[HSE06] InB₂AsSb₂ in P3m1, No. 156: minimum optical phonon frequency ω_min at the Γ point (imaginary modes negative) = 18.70 1/cm
[HSE06+D3(BJ)] TiTe₂ (titanium ditelluride) in P6₃mc, No. 186, under biaxial strain of +3% in the (0001) plane: minimum optical phonon frequency ω_min at the Γ point (imaginary modes negative) = 30.05 1/cm
[r²SCAN] Mn2AlB2 MAB phase in Cmmm, +3% biaxial strain in the (001) plane, other dimensions held: minimum optical phonon frequency ω_min at the Γ point (imaginary modes negative) = 148.3 1/cm
[PET-OMat-S (machine-learned potential)] AuSc₃ in Pm3̄n, No. 223: minimum optical phonon frequency ω_min at the Γ point (imaginary modes negative) = -28.11 1/cm